Simulation summary

Crystal	System	Method	Remark	Passivation reaction energy (negative if exothermic) exchanging atoms with H2 molecules (Fermi level at mid-gap of In0.5Ga0.5As) [eV]
As on Ga's site with added H near the interface of Al2O3 on cation-terminated In0.5Ga0.5As(001)	3.1 Å below interface 1 on the In₀.₅Ga₀.₅As side, top Al₂O₃/cation-terminated In₀.₅Ga₀.₅As(001) interface	HISS	one site in one model; the passivant doesn't stay bonded at the defect; not checked against measurements	0.13